Computed values

wurtzite AlN co-doped with Ca on 2.08% of cation sites and O on 2.08% of anion sites, stress-free, one quasi-random Al47CaN47O cell, single domain by r2SCAN meta-GGA (remark: not checked against measurements) => elastic constant C11 392 GPa, elastic constant C12 138 GPa, elastic constant C13 106 GPa, elastic constant C33 366 GPa, elastic constant C44 118 GPa
GaN (wurtzite), Zn content 8.33% and Zr content 8.33% of cation sites, (0001) film at 0% biaxial strain, one quasi-random Ga40Zn4Zr4N48 cell, single domain by r2SCAN meta-GGA (remark: not checked against measurements) => elastic constant C11 324 GPa, elastic constant C12 134 GPa, elastic constant C13 104 GPa, elastic constant C33 331 GPa, elastic constant C44 85 GPa
wurtzite GaN with Mg on 16.7% of the cation sites and Ti on 16.7% of the cation sites, stress-free, one quasi-random Ga32Mg8Ti8N48 cell, single domain by r2SCAN+rVV10 (remark: not checked against measurements) => elastic constant C11 304 GPa, elastic constant C12 133 GPa, elastic constant C13 111 GPa, elastic constant C33 291 GPa, elastic constant C44 81 GPa
polar orthorhombic (Pca2_1) ZrO2, Sn on 3.12% of cation sites, uncompensated O vacancies on 1.56% of O sites, stress-free, one quasi-random Zr31SnO63 cell, single domain, axis 1 the long one and 3 along the polarization as counted from fluorite by r2SCAN+rVV10 (remark: not checked against measurements) => elastic constant C11 356 GPa, elastic constant C22 362 GPa, elastic constant C33 360 GPa, elastic constant C23 119 GPa, elastic constant C13 101 GPa, elastic constant C12 133 GPa
Ba-substituted polar orthorhombic Hf0.5Zr0.5O2 with Ba on 6.25% of cation sites and 3.12% of the O sites vacant to compensate it, (111) film at -2% biaxial strain, one quasi-random Hf15Zr15Ba2O62 cell, single domain, axis 1 the long one and 3 along the polarization as counted from fluorite by r2SCAN+rVV10 (remark: not checked against measurements) => elastic constant C11 386 GPa, elastic constant C22 320 GPa, elastic constant C33 320 GPa, elastic constant C23 97 GPa, elastic constant C13 114 GPa, elastic constant C12 145 GPa
AlN (wurtzite), Ca content 4.17% and Zr content 4.17% of cation sites, stress-free, one quasi-random Al44Ca2Zr2N48 cell, single domain by DFT-LDA (remark: not checked against measurements) => elastic constant C11 355 GPa, elastic constant C12 145 GPa, elastic constant C13 121 GPa, elastic constant C33 313 GPa, elastic constant C44 105 GPa
polar o-phase of HfO2 (Pca2₁), (101) film at -1% biaxial strain, single domain, axis 1 the long one and 3 along the polarization as counted from fluorite by DFT (PBEsol) (remark: not checked against measurements) => elastic constant C11 416 GPa, elastic constant C22 398 GPa, elastic constant C33 393 GPa, elastic constant C23 136 GPa, elastic constant C13 128 GPa, elastic constant C12 170 GPa
Ca-substituted polar orthorhombic HfO2 with Ca on 3.12% of cation sites and 1.56% of the O sites vacant to compensate it, (111) film at +3% biaxial strain, one quasi-random Hf31CaO63 cell, single domain, axis 1 the long one and 3 along the polarization as counted from fluorite by DFT (PBEsol) (remark: not checked against measurements) => elastic constant C11 219 GPa, elastic constant C22 352 GPa, elastic constant C33 357 GPa, elastic constant C23 104 GPa, elastic constant C13 55 GPa, elastic constant C12 82 GPa
GaN (wurtzite), Sr content 4.17% and Hf content 4.17% of cation sites, stress-free, one quasi-random Ga44Sr2Hf2N48 cell, single domain by HSE06 hybrid DFT (remark: not checked against measurements) => elastic constant C11 326 GPa, elastic constant C12 131 GPa, elastic constant C13 104 GPa, elastic constant C33 338 GPa, elastic constant C44 89 GPa
Ca- and Mo-codoped o-ZrO2 (Pca2₁), Ca at 3.12% and Mo at 3.12% of the cation sublattice, stress-free, one quasi-random Zr30CaMoO64 cell, single domain, axis 1 the long one and 3 along the polarization as counted from fluorite by r2SCAN meta-GGA (remark: not checked against measurements) => elastic constant C11 282 GPa, elastic constant C22 358 GPa, elastic constant C33 355 GPa, elastic constant C23 111 GPa, elastic constant C13 74 GPa, elastic constant C12 101 GPa
Al0.75Sc0.25N in the wurtzite structure with 4.17% C and 4.17% O anion substitution, stress-free, one quasi-random Al36Sc12C2N44O2 cell, single domain by r2SCAN+rVV10 (remark: not checked against measurements) => elastic constant C11 331 GPa, elastic constant C12 156 GPa, elastic constant C13 126 GPa, elastic constant C33 236 GPa, elastic constant C44 110 GPa
polar orthorhombic (Pca21) Hf0.5Zr0.5O2 with La on 6.25% of the cation sites and compensating vacancies on 1.56% of the O sites, (111) film at -2% biaxial strain, one quasi-random Hf15Zr15La2O63 cell, single domain, axis 1 the long one and 3 along the polarization as counted from fluorite by DFT (PBEsol) (remark: not checked against measurements) => elastic constant C11 378 GPa, elastic constant C22 365 GPa, elastic constant C33 368 GPa, elastic constant C23 129 GPa, elastic constant C13 131 GPa, elastic constant C12 158 GPa
GaN (wurtzite), Mg content 8.33% and Hf content 8.33% of cation sites, (0001) film at -2% biaxial strain, one quasi-random Ga40Mg4Hf4N48 cell, single domain by DFT (PBEsol) (remark: not checked against measurements) => elastic constant C11 331 GPa, elastic constant C12 153 GPa, elastic constant C13 111 GPa, elastic constant C33 344 GPa, elastic constant C44 74 GPa
GaN (wurtzite), Sc content 41.7% of cation sites, (0001) film at -2% biaxial strain, one quasi-random Ga28Sc20N48 cell, single domain by r2SCAN+rVV10 (remark: not checked against measurements) => elastic constant C11 289 GPa, elastic constant C12 154 GPa, elastic constant C13 134 GPa, elastic constant C33 256 GPa, elastic constant C44 64 GPa
Al- and Ta-codoped o-HfO2 (Pca2₁), Al at 6.25% and Ta at 6.25% of the cation sublattice, (001) film at -2% biaxial strain, one quasi-random Hf28Al2Ta2O64 cell, single domain, axis 1 the long one and 3 along the polarization as counted from fluorite by r2SCAN+rVV10 (remark: not checked against measurements) => elastic constant C11 458 GPa, elastic constant C22 417 GPa, elastic constant C33 428 GPa, elastic constant C23 155 GPa, elastic constant C13 135 GPa, elastic constant C12 194 GPa
polar orthorhombic (space group No. 29) ZrO2 with Ca on 3.12% of cation sites, compensating V_O on 1.56% and uncompensated V_O on 3.12% of O sites, stress-free, one quasi-random Zr31CaO61 cell, single domain, axis 1 the long one and 3 along the polarization as counted from fluorite by HSE06 hybrid DFT (remark: not checked against measurements) => elastic constant C11 330 GPa, elastic constant C22 377 GPa, elastic constant C33 373 GPa, elastic constant C23 128 GPa, elastic constant C13 104 GPa, elastic constant C12 132 GPa
AlN (wurtzite), Fe content 4.17% of cation sites, stress-free, one quasi-random Al46Fe2N48 cell, single domain by DFT (PBEsol) (remark: not checked against measurements) => elastic constant C11 370 GPa, elastic constant C12 137 GPa, elastic constant C13 110 GPa, elastic constant C33 348 GPa, elastic constant C44 107 GPa
wurtzite AlN with Lu on 8.33% of the cation sites, (0001) film at 0% biaxial strain, one quasi-random Al44Lu4N48 cell, single domain by DFT (PBEsol) (remark: not checked against measurements) => elastic constant C11 342 GPa, elastic constant C12 137 GPa, elastic constant C13 116 GPa, elastic constant C33 303 GPa, elastic constant C44 103 GPa
AlN (wurtzite), Ca content 8.33% and Sn content 8.33% of cation sites, stress-free, one quasi-random Al40Ca4Sn4N48 cell, single domain by DFT (PBEsol) (remark: not checked against measurements) => elastic constant C11 316 GPa, elastic constant C12 126 GPa, elastic constant C13 108 GPa, elastic constant C33 292 GPa, elastic constant C44 91 GPa
wurtzite Al0.75Sc0.25N with Zn on 8.33% of the cation sites and Ti on 8.33% of the cation sites, stress-free, one quasi-random Al28Sc12Ti4Zn4N48 cell, single domain by DFT (PBEsol) (remark: not checked against measurements) => elastic constant C11 291 GPa, elastic constant C12 146 GPa, elastic constant C13 131 GPa, elastic constant C33 193 GPa, elastic constant C44 90 GPa
Pca2₁ ZrO2 with 6.25% Ti on the cation sites, (111) film at +2% biaxial strain, one quasi-random Zr30Ti2O64 cell, single domain, axis 1 the long one and 3 along the polarization as counted from fluorite by r2SCAN meta-GGA (remark: not checked against measurements) => elastic constant C11 205 GPa, elastic constant C22 352 GPa, elastic constant C33 359 GPa, elastic constant C23 109 GPa, elastic constant C13 46 GPa, elastic constant C12 68 GPa
AlN (wurtzite), La content 16.7% of cation sites, (0001) film at +3% biaxial strain, one quasi-random Al40La8N48 cell, single domain by r2SCAN meta-GGA (remark: not checked against measurements) => elastic constant C11 248 GPa, elastic constant C12 95 GPa, elastic constant C13 96 GPa, elastic constant C33 263 GPa, elastic constant C44 88 GPa
Al0.67Sc0.33N (wurtzite), B content 16.7% of cation sites, stress-free, one quasi-random Al24Sc16B8N48 cell, single domain by HSE06 hybrid DFT (remark: not checked against measurements) => elastic constant C11 295 GPa, elastic constant C12 152 GPa, elastic constant C13 125 GPa, elastic constant C33 205 GPa, elastic constant C44 100 GPa
AlN (wurtzite), Ga content 12.5% and Gd content 12.5% of cation sites, stress-free, one quasi-random Al36Ga6Gd6N48 cell, single domain by DFT-LDA (remark: not checked against measurements) => elastic constant C11 316 GPa, elastic constant C12 137 GPa, elastic constant C13 121 GPa, elastic constant C33 304 GPa, elastic constant C44 88 GPa